Calculated properties

Compound	Space group	System	Functional	Remark	Result
Pb2ThF8	P4/mmm	-	hybrid DFT (HSE06)	-	magnetization M 0.00 μB per atom
Cs3CoO3(O2)	C2/m	-	r2SCAN+U	-	largest site-resolved magnetic moment 2.84 μB; volume magnetization μ0M 0.00 T; energy by which FM order is favored over the best competing order -207 meV per magnetic atom
Li2S	P4/nmm	-	hybrid DFT (HSE06)	-	calculated E_gap 4.47 eV
Rb2HfF6	Cmcm	-	hybrid DFT (HSE06)	-	calculated E_gap 9.07 eV
CrAl8	P63/mcm	-	DFT (r2SCAN)	-	magnetization M 0.00 μB per atom
Na3LuSb2	Ibam	-	DFT (r2SCAN)	-	E_form -0.71 eV atom⁻¹
LuBiTeO6	P21212	-	DFT (PBE)	-	volumetric mass density 7.69 g/cm^3; cohesive energy Ec 4.91 eV atom⁻¹
HoMgCu3Ag	R3m	no spin	DFT (r2SCAN)	4f levels left out	calculated E_gap 0.00 eV
Ca2SbF4	P-3m1	-	DFT (r2SCAN)	-	volumetric mass density 3.88 g/cm^3; energy above the lowest-energy combination of other phases 42 meV atom⁻¹; cohesive energy Ec 5.06 eV atom⁻¹
NaCuMn2O6	P63/mcm	pair: Cu Mn	PET-OMATPES scaled to r2SCAN+rVV10, in a cluster expansion on structures that the potential relaxed and DFT didn't	-	order–disorder temperature TOD from a cluster expansion fitted to ML-potential energies and scaled to DFT 700 K; onset temperature of the fully disordered phase (DFT-scaled ML-potential cluster expansion) 2240 K; antisite concentration at 1000 K from a DFT-scaled cluster expansion of a machine-learned potential 51.6 %; chemical ordering energy from a cluster expansion fitted to a machine-learning potential and rescaled to DFT 29 meV atom⁻¹
erniggliite (Tl2SnAs2S6)	-	-	DFT (PBE)	-	magnetization M 0.00 μB per atom
La3SbSe3	R3c	start: r²SCAN	G0W0 from r2SCAN	-	minimum direct band gap Eg (G0W0 on r2SCAN) 1.22 eV; offset of the smallest direct gap above the band gap in G0W0 starting from r2SCAN 0.00 eV
Na2YbCdSb2	Pmc21	-	hybrid DFT (HSE06)	-	calculated E_gap 0.83 eV
HfMnIr2	Fm-3m	transition: Curie	PBE force theorem, Monte Carlo	-	magnetic ordering temperature TC (force theorem) 222 K
Mg5PbBi2	R-3m	-	DFT (r2SCAN)	-	magnetization M 0.00 μB per atom
Sr2Fe3RhSi4	P-4m2	-	DFT (r2SCAN)	-	shear modulus G 53 GPa; E-modulus 129 GPa
Ga3IrSe3	Pmn21	-	r2SCAN+rVV10	-	E_form -0.57 eV atom⁻¹
Cs2MnSnCl6	Fm-3m	-	DFT (r2SCAN)	-	magnetization M 0.00 μB per atom
ZnPtS2	P42/mmc	-	HSEsol	-	calculated minimum direct band gap 2.50 eV; volumetric mass density 7.17 g/cm^3; energy above the lowest-energy combination of other phases 88 meV atom⁻¹
Cs2MgSiTe4	I-42m	-	an optimally tuned hybrid (PBE-based)	-	tuned short-range Fock exchange fraction α 38.3 %; Wannier spread Ω of the orbital used for tuning 3.22 Å²
CoTiF6	R-3	-	r2SCAN+U	-	Li intercalation capacity 118 mAh/g; average Li intercalation voltage 2.60 V
NaLi(BF4)2	Amm2	-	r2SCAN0	-	calculated minimum direct band gap 12.37 eV; volumetric mass density 2.60 g/cm^3; energy above the lowest-energy combination of other phases 24 meV atom⁻¹
LuCu4In	F-43m	-	DFT (PBE)	-	magnetization M 0.00 μB per atom
Ba6Hf4O13(OH)2	P1	-	hybrid DFT (HSE06)	-	calculated E_gap 4.61 eV